According to Boltzmann equation in r²SCAN, with K's mass set to 133, KSi$_2$As$_3$ [C2/c, #15] (temperature: 300, mass of: K, mass: 133.0) has a Tr(κ$_{ph}$)/3 at T = 300 K from the phonon Boltzmann equation at the r2SCAN level, with one atomic species assigned a different mass of 1.19 W m-1 K-1, a largest eigenvalue of κ$_{lat}$ (r2SCAN, phonon BTE, T = 300 K, one element's mass altered) of 1.60 W m-1 K-1, a r2SCAN BTE phonon thermal conductivity κ$_{ph}$ in the direction of poorest heat conduction at 300 K, with one element assigned a different mass of 0.36 W m-1 K-1, a lattice thermal conductivity anisotropy κ$_{max}$/κ$_{min}$ at 300 K with one element's mass changed (BTE, r2SCAN) of 4.49, a mean phonon thermal conductivity of the isotopically pure crystal at 300 K from the Boltzmann transport equation in r2SCAN, with the mass of one element altered of 1.22 W m-1 K-1 and an average frequency-normalised phonon broadening at 300 K from Boltzmann transport in r2SCAN with a modified mass for one element of 3.13 %.
According to Boltzmann equation in r²SCAN, with Li's mass set to 2, LiB$_3$O$_5$ [P2$_1$, #4] (temperature: 300, mass of: Li, mass: 2.0) has a Tr(κ$_{ph}$)/3 at T = 300 K from the phonon Boltzmann equation at the r2SCAN level, with one atomic species assigned a different mass of 7.27 W m-1 K-1, a largest eigenvalue of κ$_{lat}$ (r2SCAN, phonon BTE, T = 300 K, one element's mass altered) of 9.36 W m-1 K-1, a r2SCAN BTE phonon thermal conductivity κ$_{ph}$ in the direction of poorest heat conduction at 300 K, with one element assigned a different mass of 4.19 W m-1 K-1, a lattice thermal conductivity anisotropy κ$_{max}$/κ$_{min}$ at 300 K with one element's mass changed (BTE, r2SCAN) of 2.23, a mean phonon thermal conductivity of the isotopically pure crystal at 300 K from the Boltzmann transport equation in r2SCAN, with the mass of one element altered of 7.30 W m-1 K-1 and an average frequency-normalised phonon broadening at 300 K from Boltzmann transport in r2SCAN with a modified mass for one element of 5.10 %.
According to Boltzmann equation in r²SCAN, with Mg's mass set to 9, ordered Mg$_{0.25}$Zn$_{0.75}$S [P$\bar{4}$3m, #215] (temperature: 300, mass of: Mg, mass: 9.0) has a Tr(κ$_{ph}$)/3 at T = 300 K from the phonon Boltzmann equation at the r2SCAN level, with one atomic species assigned a different mass of 17.20 W m-1 K-1, a largest eigenvalue of κ$_{lat}$ (r2SCAN, phonon BTE, T = 300 K, one element's mass altered) of 17.20 W m-1 K-1, a r2SCAN BTE phonon thermal conductivity κ$_{ph}$ in the direction of poorest heat conduction at 300 K, with one element assigned a different mass of 17.20 W m-1 K-1, a lattice thermal conductivity anisotropy κ$_{max}$/κ$_{min}$ at 300 K with one element's mass changed (BTE, r2SCAN) of 1.00, a mean phonon thermal conductivity of the isotopically pure crystal at 300 K from the Boltzmann transport equation in r2SCAN, with the mass of one element altered of 18.04 W m-1 K-1 and an average frequency-normalised phonon broadening at 300 K from Boltzmann transport in r2SCAN with a modified mass for one element of 1.14 %.
At the Boltzmann equation in r²SCAN+rVV10, with Mg's mass set to 65.4 level, MgCd2As2 [I41/acd] (temperature: 300, mass of: Mg, mass: 65.4) shows a Tr(κ$_{ph}$)/3 at T = 300 K from the phonon Boltzmann equation at the r2SCAN level, with one atomic species assigned a different mass of 0.87 W m-1 K-1, a largest eigenvalue of κ$_{lat}$ (r2SCAN, phonon BTE, T = 300 K, one element's mass altered) of 0.92 W m-1 K-1, a r2SCAN BTE phonon thermal conductivity κ$_{ph}$ in the direction of poorest heat conduction at 300 K, with one element assigned a different mass of 0.75 W m-1 K-1, a lattice thermal conductivity anisotropy κ$_{max}$/κ$_{min}$ at 300 K with one element's mass changed (BTE, r2SCAN) of 1.22, a mean phonon thermal conductivity of the isotopically pure crystal at 300 K from the Boltzmann transport equation in r2SCAN, with the mass of one element altered of 0.87 W m-1 K-1 and an average frequency-normalised phonon broadening at 300 K from Boltzmann transport in r2SCAN with a modified mass for one element of 3.93 %.
At the Boltzmann equation in r²SCAN, with Lu's mass set to 45 level, Lu$_2$O$_3$ [R$\bar{3}$c, #167] (temperature: 300, mass of: Lu, mass: 45.0) shows a Tr(κ$_{ph}$)/3 at T = 300 K from the phonon Boltzmann equation at the r2SCAN level, with one atomic species assigned a different mass of 16.98 W m-1 K-1, a largest eigenvalue of κ$_{lat}$ (r2SCAN, phonon BTE, T = 300 K, one element's mass altered) of 17.47 W m-1 K-1, a r2SCAN BTE phonon thermal conductivity κ$_{ph}$ in the direction of poorest heat conduction at 300 K, with one element assigned a different mass of 15.99 W m-1 K-1, a lattice thermal conductivity anisotropy κ$_{max}$/κ$_{min}$ at 300 K with one element's mass changed (BTE, r2SCAN) of 1.09, a mean phonon thermal conductivity of the isotopically pure crystal at 300 K from the Boltzmann transport equation in r2SCAN, with the mass of one element altered of 16.99 W m-1 K-1 and an average frequency-normalised phonon broadening at 300 K from Boltzmann transport in r2SCAN with a modified mass for one element of 1.20 %.
At the Boltzmann equation in r²SCAN+rVV10, with Na's mass set to 1 level, NaInSnP2 [R3m] (temperature: 300, mass of: Na, mass: 1.0) shows a Tr(κ$_{ph}$)/3 at T = 300 K from the phonon Boltzmann equation at the r2SCAN level, with one atomic species assigned a different mass of 8.38 W m-1 K-1, a largest eigenvalue of κ$_{lat}$ (r2SCAN, phonon BTE, T = 300 K, one element's mass altered) of 10.77 W m-1 K-1, a r2SCAN BTE phonon thermal conductivity κ$_{ph}$ in the direction of poorest heat conduction at 300 K, with one element assigned a different mass of 3.60 W m-1 K-1, a lattice thermal conductivity anisotropy κ$_{max}$/κ$_{min}$ at 300 K with one element's mass changed (BTE, r2SCAN) of 2.99, a mean phonon thermal conductivity of the isotopically pure crystal at 300 K from the Boltzmann transport equation in r2SCAN, with the mass of one element altered of 8.68 W m-1 K-1 and an average frequency-normalised phonon broadening at 300 K from Boltzmann transport in r2SCAN with a modified mass for one element of 2.02 %.
At the Boltzmann equation in r²SCAN, with Ga's mass set to 27 level, BeGaAlO$_4$ [Pnma, #62] (temperature: 300, mass of: Ga, mass: 27.0) shows a Tr(κ$_{ph}$)/3 at T = 300 K from the phonon Boltzmann equation at the r2SCAN level, with one atomic species assigned a different mass of 23.05 W m-1 K-1, a largest eigenvalue of κ$_{lat}$ (r2SCAN, phonon BTE, T = 300 K, one element's mass altered) of 28.07 W m-1 K-1, a r2SCAN BTE phonon thermal conductivity κ$_{ph}$ in the direction of poorest heat conduction at 300 K, with one element assigned a different mass of 14.63 W m-1 K-1, a lattice thermal conductivity anisotropy κ$_{max}$/κ$_{min}$ at 300 K with one element's mass changed (BTE, r2SCAN) of 1.92, a mean phonon thermal conductivity of the isotopically pure crystal at 300 K from the Boltzmann transport equation in r2SCAN, with the mass of one element altered of 23.25 W m-1 K-1 and an average frequency-normalised phonon broadening at 300 K from Boltzmann transport in r2SCAN with a modified mass for one element of 0.74 %.
At the Boltzmann equation in r²SCAN, with Nb's mass set to 180.9 level, zircon-type NbBO$_4$ (temperature: 300, mass of: Nb, mass: 180.9) shows a Tr(κ$_{ph}$)/3 at T = 300 K from the phonon Boltzmann equation at the r2SCAN level, with one atomic species assigned a different mass of 37.26 W m-1 K-1, a largest eigenvalue of κ$_{lat}$ (r2SCAN, phonon BTE, T = 300 K, one element's mass altered) of 43.15 W m-1 K-1, a r2SCAN BTE phonon thermal conductivity κ$_{ph}$ in the direction of poorest heat conduction at 300 K, with one element assigned a different mass of 34.32 W m-1 K-1, a lattice thermal conductivity anisotropy κ$_{max}$/κ$_{min}$ at 300 K with one element's mass changed (BTE, r2SCAN) of 1.26, a mean phonon thermal conductivity of the isotopically pure crystal at 300 K from the Boltzmann transport equation in r2SCAN, with the mass of one element altered of 37.40 W m-1 K-1 and an average frequency-normalised phonon broadening at 300 K from Boltzmann transport in r2SCAN with a modified mass for one element of 0.67 %.
At the Boltzmann equation in r²SCAN, with La's mass set to 45 level, LaCrO3 [Pnma] (temperature: 300, mass of: La, mass: 45.0) (remark: without scattering by spins) shows a Tr(κ$_{ph}$)/3 at T = 300 K from the phonon Boltzmann equation at the r2SCAN level, with one atomic species assigned a different mass of 7.45 W m-1 K-1, a largest eigenvalue of κ$_{lat}$ (r2SCAN, phonon BTE, T = 300 K, one element's mass altered) of 8.52 W m-1 K-1, a r2SCAN BTE phonon thermal conductivity κ$_{ph}$ in the direction of poorest heat conduction at 300 K, with one element assigned a different mass of 6.18 W m-1 K-1, a lattice thermal conductivity anisotropy κ$_{max}$/κ$_{min}$ at 300 K with one element's mass changed (BTE, r2SCAN) of 1.38, a mean phonon thermal conductivity of the isotopically pure crystal at 300 K from the Boltzmann transport equation in r2SCAN, with the mass of one element altered of 7.48 W m-1 K-1 and an a-axis lattice thermal conductivity κ$_{lat}$ at 300 K with mass substitution on one element (r2SCAN, phonon BTE) of 7.66 W m-1 K-1.
At the Boltzmann equation in r²SCAN+rVV10, with Hg's mass set to 112.4 level, ordered Hg$_{0.5}$Cd$_{0.5}$Te [I$\bar{4}$2d, #122] (temperature: 300, mass of: Hg, mass: 112.4) shows a Tr(κ$_{ph}$)/3 at T = 300 K from the phonon Boltzmann equation at the r2SCAN level, with one atomic species assigned a different mass of 0.99 W m-1 K-1, a largest eigenvalue of κ$_{lat}$ (r2SCAN, phonon BTE, T = 300 K, one element's mass altered) of 1.03 W m-1 K-1, a r2SCAN BTE phonon thermal conductivity κ$_{ph}$ in the direction of poorest heat conduction at 300 K, with one element assigned a different mass of 0.97 W m-1 K-1, a lattice thermal conductivity anisotropy κ$_{max}$/κ$_{min}$ at 300 K with one element's mass changed (BTE, r2SCAN) of 1.06, a mean phonon thermal conductivity of the isotopically pure crystal at 300 K from the Boltzmann transport equation in r2SCAN, with the mass of one element altered of 0.99 W m-1 K-1 and an average frequency-normalised phonon broadening at 300 K from Boltzmann transport in r2SCAN with a modified mass for one element of 6.50 %.
According to Boltzmann equation in r²SCAN, with Ca's mass set to 24.3, CaTa2O4 [Pbcm] (temperature: 300, mass of: Ca, mass: 24.3) has a Tr(κ$_{ph}$)/3 at T = 300 K from the phonon Boltzmann equation at the r2SCAN level, with one atomic species assigned a different mass of 40.10 W m-1 K-1, a largest eigenvalue of κ$_{lat}$ (r2SCAN, phonon BTE, T = 300 K, one element's mass altered) of 55.30 W m-1 K-1, a r2SCAN BTE phonon thermal conductivity κ$_{ph}$ in the direction of poorest heat conduction at 300 K, with one element assigned a different mass of 12.12 W m-1 K-1, a lattice thermal conductivity anisotropy κ$_{max}$/κ$_{min}$ at 300 K with one element's mass changed (BTE, r2SCAN) of 4.56, a mean phonon thermal conductivity of the isotopically pure crystal at 300 K from the Boltzmann transport equation in r2SCAN, with the mass of one element altered of 40.55 W m-1 K-1 and an average frequency-normalised phonon broadening at 300 K from Boltzmann transport in r2SCAN with a modified mass for one element of 0.55 %.
At the Boltzmann equation in r²SCAN, with V's mass set to 180.9 level, LiCu2VS4 [P-42m] (temperature: 300, mass of: V, mass: 180.9) shows a Tr(κ$_{ph}$)/3 at T = 300 K from the phonon Boltzmann equation at the r2SCAN level, with one atomic species assigned a different mass of 9.27 W m-1 K-1, a largest eigenvalue of κ$_{lat}$ (r2SCAN, phonon BTE, T = 300 K, one element's mass altered) of 11.86 W m-1 K-1, a r2SCAN BTE phonon thermal conductivity κ$_{ph}$ in the direction of poorest heat conduction at 300 K, with one element assigned a different mass of 4.09 W m-1 K-1, a lattice thermal conductivity anisotropy κ$_{max}$/κ$_{min}$ at 300 K with one element's mass changed (BTE, r2SCAN) of 2.90, a mean phonon thermal conductivity of the isotopically pure crystal at 300 K from the Boltzmann transport equation in r2SCAN, with the mass of one element altered of 9.33 W m-1 K-1 and an average frequency-normalised phonon broadening at 300 K from Boltzmann transport in r2SCAN with a modified mass for one element of 1.90 %.